Compound; Space group; System; Method; Remark; Spin population summed over all N atoms [electrons]; Spin population summed over all O atoms [electrons]; Spin population summed over all P atoms [electrons]; Spin population summed over all Si atoms [electrons]; Spin population summed over all Zr atoms [electrons]
ZrSiO4; I41/amd; P–N defect pair (P_Si–N_O), spin-1/2 center with charge -1 and roughly C1 symmetry; HSE06; this charge is never the stable one; 0.00; 0.21; 0.01; 0.02; 0.76